{"formula": "ZnBaCl4", "sg": "Pnna", "xc": "r2SCAN+rVV10", "highest zone-centre vibrational wavenumber excluding the longitudinal-optical (LO) shift [1/cm]": 307, "position of the strongest Raman peak between 120 and 400 cm⁻¹ [1/cm]": 292, "absolute Raman efficiency of the dominant line in the 120–400 cm⁻¹ window [10⁻⁹ per cm and steradian]": 53.2, "total Raman efficiency S_tot in the 120–400 cm⁻¹ window without LO lines [10⁻⁹ per cm and steradian]": 178.9, "area of the dominant Raman band in the 120–400 cm⁻¹ window normalised to the whole-spectrum area [%]": 24}
{"formula": "Pb2OBr2", "sg": "Ibam", "xc": "r2SCAN+rVV10", "highest zone-centre vibrational wavenumber excluding the longitudinal-optical (LO) shift [1/cm]": 422, "position of the strongest Raman peak between 120 and 400 cm⁻¹ [1/cm]": 132, "absolute Raman efficiency of the dominant line in the 120–400 cm⁻¹ window [10⁻⁹ per cm and steradian]": 280.2, "total Raman efficiency S_tot in the 120–400 cm⁻¹ window without LO lines [10⁻⁹ per cm and steradian]": 364.0, "area of the dominant Raman band in the 120–400 cm⁻¹ window normalised to the whole-spectrum area [%]": 6}